{"compound": "K3SnGe2Br9", "space_group": "P-3m1", "method": "r2SCAN+rVV10", "electron effective mass [electron masses]": 0.25}
{"compound": "C4H14N16O2", "space_group": "P-1", "method": "r2SCAN+rVV10", "electron effective mass [electron masses]": 36.00}
{"compound": "Tl6TeS2", "space_group": "P31m", "method": "r2SCAN+rVV10", "electron effective mass [electron masses]": 0.66}
{"compound": "calcium hafnium oxide Ca2Hf3O8", "space_group": "C2/m", "method": "DFT (r2SCAN)", "electron effective mass [electron masses]": 1.00}
{"compound": "C24H16Cl4I2N4O4Ru2", "space_group": "P-1", "method": "r2SCAN+rVV10", "electron effective mass [electron masses]": 5.90}
{"compound": "cesium samarium neptunium sulfide Cs3Sm3NpS8", "space_group": "R-3m", "method": "r2SCAN+rVV10", "electron effective mass [electron masses]": 4.20}
{"compound": "AgMoBrCl6", "space_group": "P1", "method": "r2SCAN+rVV10", "electron effective mass [electron masses]": 2.00}
{"compound": "cesium rubidium magnesium bromide Cs2RbMgBr5", "space_group": "Immm", "method": "r2SCAN+rVV10", "electron effective mass [electron masses]": 0.40}